* ScNi5P2 in Immm, #71: r2SCAN meta-GGA shear modulus 82 GPa, elastic modulus (E) 214 GPa
* InNbO3 in R-3, #148: r2SCAN meta-GGA formation enthalpy -2.30 eV per atom